Q: What does transition-state theory on r2SCAN+rVV10 give for the reaction Ru(EtCp)2 → C14H17Ru* + H* (by C-H scission, on the surface's metal atoms; Ru(EtCp)2 = bis(ethylcyclopentadienyl)ruthenium) at a full inhibitor layer of hexamethyldisilazane (bound by SiMe3(NHSiMe3) → Si2C6H18N* + ½ H2; 1.7 per nm²), less one molecule per cell, on bare TiN(100) (1.78 nm² cell, gas at 10 Pa) (remark: not checked against measurements; from a constrained structure, not a true saddle; with estimated vibrations)?
A: The E_a(from adsorbed state, 250 °C) in the Arrhenius rate law is 0.91 eV, the base-10 logarithm of the Arrhenius A factor for reaction from the adsorbed precursor state in s⁻¹ at 250 °C is 13.5, the log10 of the rate constant from the adsorbed state in s⁻¹ at 250 °C is 4.7 and the log10 of the fraction of impinging molecules that react at 250 °C is -1.9.